DFT results

## pyrochlore La<sub>2</sub>Hf<sub>2</sub>O<sub>7</sub>
DFT (r2SCAN) results
volume: 14.2 A^3/atom

## Y<sub>4</sub>Pt<sub>2</sub>N [#123]
DFT (r2SCAN) results
magnetic moment per atom: 0.17 μ_B/atom